Calculated properties

With r2SCAN, we obtain for the (100) face of MgAgAs-type ScAuSn (remark: may be polar) a surface energy of 1.52 J/m2.